Simulation summary

* tetragonal AlFe5Mn2 (100) surface (I4/mmm, #139), 5.8 Å thick film: DFT-PBEsol (remark: doubtful) WF 4.86 eV
* monoclinic In3Mg8 (100) surface (C2/m, #12), 9.6 Å thick film: DFT-r2SCAN WF 3.72 eV